Calculated properties

Within r2SCAN+rVV10, a Pca2_1 Hf$_{0.5}$Zr$_{0.5}$O$_{2}$ (010) slab in vacuum (5 cation layers) (polar axis along c, alternating Hf and Zr planes, clean surfaces) (remark: not checked against measurements; it may have no barrier to the lower form; only metastable) is found to have a surface stress along the 5.06 Å cell edge (tensile positive) of 0.41 N/m, an in-plane surface stress normal to the 5.06 Å lattice vector (positive = tensile) of 3.71 N/m and an absolute shear surface stress along the 5.06 Å lattice vector of 3.16 N/m.
Within LAK on r2SCAN geometries, an O atom (bonded to 2 Ga and 2 Zn; to 2 Ga and 1 Zn without the defect; 2.92 Å from the defect) at interstitial H (charge +1; as a hydroxyl; nearest metals Ga at 2.3 Å, Zn at 2.6 Å, Zn at 2.6 Å, Ga at 3.0 Å and Zn at 3.3 Å) in amorphous Ga-Zn oxide (Ga:Zn = 2:1) (remark: such values missed their lab check; a learned potential made the glass; the sign means little, as η is near 1) is found to have a NQCC C_Q for ¹⁷O of -2.83 MHz.
Within rev-vdW-DF2, Co(CH$_{2}$CHCH$_{2}$)(CO)$_{3}$* dissociation into Co(CH$_{2}$CHCH)(CO)$_{3}$* and H* on Si-terminated CoSi$_{2}$(111) with 6.1 preadsorbed Co atoms per nm² (supercell area of 1.49 nm²) (remark: further bonds break past the saddle) is found to have a d(C–H) at the transition state for the bond being cleaved of 1.67 Å, an imaginary frequency of the transition state (magnitude, rigid slab) of 727 cm^-1, a transition-state net Bader charge of the adsorbate of -0.96 e and an E$_{ZPE}$(TS) − E$_{ZPE}$(IS) of -0.18 eV.
Within hybrid DFT (HSE06), F on the C site complexed with Sc on the Si site (F$_{\mathrm{C}}$–Sc$_{\mathrm{Si}}$) in 4H-SiC (ground-state configuration in each charge state) (remark: not checked against measurements) is found to have a formation enthalpy change ΔH$_{f}$ of the defect (q = +2, E$_{F}$ = E$_{VBM}$) at -1.5% hydrostatic volumetric strain of 238 meV, a formation enthalpy change ΔH$_{f}$ of the defect (q = +2, E$_{F}$ = E$_{VBM}$) at +1.5% hydrostatic volumetric strain of -238 meV, a formation energy at -2% (001) biaxial strain relative to the unstrained crystal, charge state +2, Fermi level at the valence band maximum of 777 meV, a formation energy at +2% (001) biaxial strain relative to the unstrained crystal, charge state +2, Fermi level at the valence band maximum of -490 meV, a change in defect formation energy at -1% strain under uniaxial stress along [100] for charge state +2, most favorable orientation, Fermi level at the VBM of 244 meV and a change in defect formation energy at +1% strain under uniaxial stress along [100] for charge state +2, most favorable orientation, Fermi level at the VBM of -67 meV.
Bi on Ir's site in amorphous Ir45Ta55 (mean over sites) was studied in DFT (r2SCAN) (remark: this method missed its lab check; a learned potential made the glass; only 1 site gave a value; sites were chosen for an easy hop of the host's atom), where its E$_{a}$(vacancy hop) − E$_{a}$(Ir self-hop), from barrier difference minus vacancy binding equals -0.82 eV.
the reaction Ti(CH3)Cl* → Ti(CH3)* + Cl* on Si/Ti-terminated C54-TiSi2(131) (axes a < b < c) was studied in optB88-vdW//rev-vdW-DF2 (remark: the same calculation in rev-vdW-DF2 missed its lab check), where its reaction barrier measured from the adsorbed reactant equals 1.29 eV.
N on the O site (N$_{\mathrm{O}}$) in cassiterite (SnO$_{2}$) (spin state with total moment 1 μB for defect charge 0 and 0 μB for defect charge -1) was studied in DFT (r2SCAN) (remark: such values missed their lab check), where its relaxation energy in charge state 0, from the equilibrium geometry of charge state -1 equals 0.95 eV, its Huang–Rhys factor S for relaxation in charge state 0 from the geometry of charge state -1 equals 25, its 1D effective phonon energy ħΩ, charge 0, 0/-1 CCD equals 31 meV, its relaxation energy in charge state -1, from the equilibrium geometry of charge state 0 equals 0.96 eV, its Huang–Rhys factor S for relaxation in charge state -1 from the geometry of charge state 0 equals 24 and its 1D effective phonon energy ħΩ, charge -1, 0/-1 CCD equals 34 meV.
A C atom (bonded to F, and to 3 Ru of the surface) of intact adsorbed CF on (2×2)-O_hcp/Ru(0001) at θ_O = 0.25 (adsorbed at an areal density of 0.99/nm²) was studied in PBEsol ΔSCF on r2SCAN+rVV10 geometries (remark: not checked against measurements; at best metastable, as a reacted form is lower), where its shift in C 1s core ionisation energy (binding energy plus adsorbate-free surface work function) relative to carbon attached to 4 H in CH$_{4}$ gas equals -0.36 eV.
a single aluminum atom on the (110) face of vanadium was studied in transition-state theory on PBEsol (remark: the same calculation in r2SCAN+rVV10 missed its lab check on barriers; only a scale, as the barrier is under 3 kT), where its jump rate per path along the easiest diffusion direction at 25 °C equals 2.1e+11 s⁻¹, its jump rate per path along the easiest diffusion direction at 100 °C equals 3.5e+11 s⁻¹, its jump rate per path along the easiest diffusion direction at 250 °C equals 6.3e+11 s⁻¹ and its jump rate per path along the easiest diffusion direction at 400 °C equals 8.8e+11 s⁻¹.
Al on Ga's site next to Be on Ga's site in wurtzite GaN [P63mc] (charge 0, Cs symmetry, local vibrational mode: the highest of 8) was studied in DFT (r2SCAN) (remark: may lie within the host's longitudinal optical band), where its harmonic frequency ω equals 756 cm^-1.
Within r2SCAN+rVV10, the reaction Si-O + H2 → Si-H + H-O of one molecule with one Si-O bond in low-density a-SiO$_{2}$ (in the reactant complex for cleavage of one typical Si–O bond (length 1.61 Å, Si–O–Si angle 125°, Si center bound to 4 O, departing O to 2 Si)) (remark: the glass is a bond-switching model) is found to have an interatomic distance from the attacked Si center to the leaving-group O of 1.61 Å, a Si(attacked)–H(attacking, from the molecule) distance of 3.54 Å, a H–H separation between the attacking and transferring atoms of the molecule of 0.74 Å and an O(leaving)–H(transferred) distance of 4.57 Å.
an O vacancy with added H and OH near the interface of SiO2 on Si0.75Ge0.25(001) strained to Si (at a depth of 0.3 Å in the Si$_{0.75}$Ge$_{0.25}$ from interface 1) was studied in DFT (r2SCAN) (remark: one site in one model; this method missed its lab check), where its length of the O-H bond, charge 0 equals 0.967 Å, its O-H stretch harmonic vibrational frequency in the 0 charge state equals 3733 cm^-1, its anharmonic ν̃(O–H) stretch, charge state 0 equals 3550 cm^-1, its harmonic O–D stretching frequency, charge state 0 equals 2718 cm^-1 and its anharmonic ν(O-D), q = 0 equals 2620 cm^-1.
gaseous AsF4 (name: arsenic tetrafluoride) was studied in G0W0@ωB97X-D3(BJ)//ωB97X-D3(BJ) (remark: not checked against measurements), where its negative of the energy of occupied level 13 relative to vacuum, counted from the highest, degenerate levels grouped equals 39.1 eV.
Within PBEsol ΔSCF on r2SCAN+rVV10 geometries, a C atom (bonded to H and 2 C; one of 4 alike) of intact adsorbed HfCp(NMe2)3 on clean (010) surface of β-Ga$_{2}$O$_{3}$ (adsorbed at an areal density of 0.73/nm²) (remark: its lab check passed, but had no case like this; the surface is metastable, as it has a lower form; partly dissociated, with a bond stretched by over 18%; a bond of the surface opens) is found to have a binding energy E$_{b}$ of the carbon 1s level with respect to the vacuum level of the surface without adsorbates (calibrated to one measured line) of 289.35 eV.
a 6-atom W cluster on bare monoclinic ZrO2(-111) (unreacted with the surface) was studied in HSE06+D3(BJ)//r2SCAN+rVV10 (remark: the same calculation in r2SCAN+rVV10 missed its lab check; rests on an intact structure that is metastable against reacting with the surface), where its E(heaped or upright) − E(flat-lying) equals -1.01 eV.
Within ωB97M-V//ωB97X-D3(BJ), the gas-phase protolysis RhCp(CO)2 + CH3C(O)OH → Rh(CH3C(O)O)(CO)2 + CpH (remark: this method missed its lab check on transition metals' reaction enthalpies) is found to have a ΔH$_{rxn}$ at 298 K of 58.1 kJ mol⁻¹, a free enthalpy of reaction Δ$_{r}$G at 100 °C and 1 bar of 61.9 kJ mol⁻¹, a free enthalpy of reaction Δ$_{r}$G at 200 °C and 1 bar of 63.1 kJ mol⁻¹, a free enthalpy of reaction Δ$_{r}$G at 300 °C and 1 bar of 64.3 kJ mol⁻¹ and a free enthalpy of reaction Δ$_{r}$G at 400 °C and 1 bar of 65.6 kJ mol⁻¹.
Cl_i defect in amorphous In-Ga-Zn oxide, cation ratio In:Ga:Zn = 2:1:2 (mean over sites, Fermi level at the conduction band minimum, against ½Cl$_{2}$) was studied in hybrid DFT (HSE06) (remark: a learned potential made the glass; not checked against measurements), where its formation energy in charge state -1 equals -0.71 eV.
An O atom (bonded to 2 Ga and 1 Zn at 1.87 to 1.97 Å) in amorphous Ga-Zn oxide (Ga:Zn = 1:1) (defect-free, quenched sample 5) was studied in HSE06 on r2SCAN geometries (remark: such values missed their lab check; a learned potential made the glass), where its NQCC C_Q for ¹⁷O equals 5.56 MHz.
Within DFT (PBEsol), atomic Ir on a single SnS$_{2}$ sheet (1T polytype, isolated adatom) (remark: the same calculation in r2SCAN+rVV10 missed its lab check on barriers) is found to have a hopping barrier along the easiest diffusion direction of 2.267 eV.
Ga on the Si site (Ga$_{\mathrm{Si}}$) in IrSi [Pnma, #62] (rich limits from the elemental reference phases or the onset of spontaneous vacancy formation, neglecting secondary compound phases) was studied in optB86b-vdW on r2SCAN geometries (remark: not checked against measurements), where its defect formation energy of dissolved Ga, Ir-rich chemical potentials, bulk Ga reference equals -0.49 eV and its defect formation energy of dissolved Ga, Si-rich chemical potentials, bulk Ga reference equals 0.80 eV.
Within G0W0@ωB97X-D3(BJ)//ωB97X-D3(BJ), gaseous AlCl3(thf) (name: trichloro(tetrahydrofuran)aluminium) (remark: not checked against measurements) is found to have a negative of the energy of occupied level 8 relative to vacuum, counted from the highest, degenerate levels grouped of 13.7 eV, a negative of the energy of occupied level 9 relative to vacuum, counted from the highest, degenerate levels grouped of 14.1 eV, a negative of the energy of occupied level 10 relative to vacuum, counted from the highest, degenerate levels grouped of 14.1 eV, a negative of the energy of occupied level 11 relative to vacuum, counted from the highest, degenerate levels grouped of 15.2 eV, a negative of the energy of occupied level 12 relative to vacuum, counted from the highest, degenerate levels grouped of 15.8 eV and a negative of the energy of occupied level 13 relative to vacuum, counted from the highest, degenerate levels grouped of 16.4 eV.
Within ωB97M-V//r2SCAN+rVV10, the reaction Cu* + THF(g) → Cu(THF)* at a top Cu atom (originally bonded to 3 Cl) on CuCl (110) surface (1.60 nm² supercell) (remark: not checked against measurements; the whole slab distorted, so it may not be the real surface) is found to have a ΔE of ligand uptake of -0.92 eV.
Within B3LYP-D4/C-PCM, the third intermediate in the aqueous cleavage of the Si-O bond of SiF3-OSiH3 (a cluster model of SiO2) by acetic acid (3 further explicit waters, etchant at 1 mol/L, associative path; at this point: adduct) is found to have a d(Si–O) for the bond to the leaving group of 1.895 Å.
Ga on the Mg site complexed with Na on the Mg site (Ga$_{\mathrm{Mg}}$–Na$_{\mathrm{Mg}}$) in MgO (charge -1, spin 1/2, about C2v symmetry, nucleus: O with 5 Mg at 2.05 to 2.12 Å and 1 Ga at 2.19 Å, 2.19 Å from the atom with the most spin, mean of 2 alike) was studied in PBEsol on HSE06 geometries (remark: this charge is never the stable one), where its ¹⁷O hyperfine coupling (A$_{xx}$ + A$_{yy}$ + A$_{zz}$)/3 equals -109 MHz, its ¹⁷O anisotropic hfi parameter (A∥ − a)/2 equals -9.08 MHz, its nuclear quadrupole coupling constant of ¹⁷O equals -1.39 MHz and its N↑ − N↓ in the atom's Voronoi cell equals 0.069 electrons.
Y-doped polar orthorhombic HfO$_{2}$ (Pca2₁) with Y on 6.25% of cation sites and charge-compensating vacancies on 1.56% of O sites (-1% biaxial strain relative to the polar phase's (001) plane, lowest-energy orientation for this phase, one Hf$_{30}$Y$_{2}$O$_{63}$ SQS cell) was studied in r2SCAN+rVV10 (remark: not checked against measurements), where its smallest of the three pseudocubic lattice parameters equals 4.984 Å, its b$_{pc}$ (a$_{pc}$ ≤ b$_{pc}$ ≤ c$_{pc}$) equals 5.106 Å and its pseudocubic long-axis length equals 5.192 Å.
Within HISS, V_O–N complex near the a-HfO$_{2}$/a-In$_{2}$O$_{3}$ interface (in the amorphous HfO$_{2}$, 1.0 Å away from interface 1) (remark: one site in one model; a metastable level in HSE06; the defect moves or rebonds away from this site; includes a wider rearrangement of the stack; the same calculation in HSE06 missed its lab check) is found to have a +4/+3 CTL referenced to the VBM of amorphous In$_{2}$O$_{3}$ of 1.85 eV.
Within DFT-LDA, anti-aligned bilayer MgBr$_{2}$ under interlayer sliding (initial stacking AbC AcB, final stacking AbC BaC) (stacking sequence read from the bottom up, capital letters denote anions) (remark: the same calculation in r2SCAN+rVV10 missed its lab check) is found to have a Frenkel–Kontorova width of a shear-type domain wall of 3.57 nm.
Within ωB97M-V/SMD//B3LYP-D4, H$_{3}$PO$_{4}$ attack on a Si(OH)$_{2}$F-OSiH$_{3}$ cluster representing SiO$_{2}$ with Si–O bond rupture in aqueous medium (4 extra explicit H2O, [etchant] = 1 M, associative pathway) (remark: this method missed its lab check) is found to have a reactant complex (RC) electronic energy relative to infinitely separated reactants of -54.1 kJ mol⁻¹, a ΔE$_{elec}$ of TS1 (Si-O formation) vs. separated reactants of -30.2 kJ mol⁻¹, an electronic energy change on forming the intermediate adduct from the isolated reactants of -47.2 kJ mol⁻¹, an electronic energy of TS2 (Si-O bond cleavage and H transfer) relative to the separated reactants of -6.7 kJ mol⁻¹ and an electronic energy change from the isolated reactants to the product complex of -26.8 kJ mol⁻¹.
Within ωB97X-D3(BJ), the gas-phase formation of SiCl$_{3}$SiF$_{3}$ and SiCl$_{3}$F from SiF$_{4}$ and Si$_{2}$Cl$_{6}$ by silylation is found to have a Si-F distance (new bond, second product) of 1.58 Å, a Mayer bond order between the newly bonded Si and F atoms in the second product of 1.18 and a q$_{Hirshfeld}$(Si) in product 2 of 0.42 e.
Al(111) with one top-layer Al atom replaced by Pd was studied in BEEF-vdW on rescaled rev-vdW-DF2 geometries (remark: the same calculation in rev-vdW-DF2 missed its lab check on pure metals), where its formation energy of substitutional Pd on the Al site (referenced to the elemental solids) equals -1.46 eV and its energy of the impurity at this site relative to the same kind of site 4.7 Å deep (negative means more stable here) equals -0.06 eV.
The band of the Ga-H stretch of GaH bonded to three N (2 modes per cell) at the reacting site before the step H* + H* → H2(g) (at two neighbouring top atoms (Ga-H and Ga-H); with H on three top atoms in four) on H-covered Al0.25Ga0.75N(0001) (1.0 nm² surface cell) was studied in r2SCAN+rVV10, where its average length of the bonds undergoing the stretching vibration equals 1.545 Å and its longitudinal interatomic force constant (Cartesian IFC) of the bond equals 13.4 eV/Å².
An O atom (neighbours Ga at 1.84 Å (which has 4 O), In at 2.09 Å (4 O), In at 2.15 Å (6 O); 3.58 Å from the defect) at an O vacancy holding one H (charge -1; as H on metal; the missing O was bonded to 4 In; nearest metals In at 2.0 Å, In at 2.1 Å, In at 2.3 Å, In at 2.4 Å and In at 3.8 Å) in amorphous In-Ga mixed oxide with a molar In-to-Ga ratio of 1:1 was studied in DFT (r2SCAN) (remark: not checked against measurements; a learned potential made the glass; it may ionize in a larger cell; metals trap two of the electrons, and in HSE06 such forms are almost never as stable as charge +1; without the cell's charged background, about 0.2 eV higher per unit of positive charge; with the core hole its sign may differ), where its ΔE$_{B}$(O 1s, initial state) with respect to the pristine-film O average equals 0.08 eV and its defect-induced initial-state shift in the O 1s binding energy of the same atom equals -0.35 eV.